- H-covered Si(110) surface, apart from the reacting sites, reaction Br* + H* → HBr(g) (recombinative desorption) at two bonded surface atoms (Ge-Br and Ge-H), 1.25 nm² surface cell: transition-state theory on r²SCAN+rVV10 (remark: this method missed its lab check on barriers; the products lie above the transition state) log10 of the rate constant of crossing the barrier in s⁻¹ (400 °C) -1.8, log10 of the rate constant of crossing the barrier in s⁻¹ (600 °C) 1.7, log10 of the rate constant of crossing the barrier in s⁻¹ (800 °C) 3.9, log10 of the rate constant of crossing the barrier in s⁻¹ (1000 °C) 5.4
- H/Si(111) at a coverage of one H on each first-layer Si, reaction Si-H* + AlMe3 → Si-AlMe2* + CH4 (ligand exchange on a hydrogen-ended surface), 1.15 nm² supercell: transition-state theory on HSE06-D3(BJ)//r²SCAN+rVV10 with a ωB97M-V cluster correction (remark: not checked against measurements) log10 of the rate constant of crossing the barrier in s⁻¹ (from the adsorbed state, 300 °C) -0.1, log10 of the rate constant of crossing the barrier in s⁻¹ (from the adsorbed state, 400 °C) 1.6
- α-cristobalite SiO2(101) surface with a single-silanol density of 4.9 nm⁻², reaction O-ZrCl3* + H2O → O-ZrCl2(OH)* + HCl (co-reactant's ligand exchange; following O-H* + ZrCl4 → O-ZrCl3* + HCl; the grafted Zr is bonded to one O and one OH of the surface), 1.63 nm² surface cell: transition-state theory on ωB97M-V//r²SCAN+rVV10 (remark: r2SCAN+rVV10 missed its lab check on barriers; the products lie above the transition state) log10 of the rate constant of crossing the barrier in s⁻¹ (from the adsorbed state, 400 °C) 7.0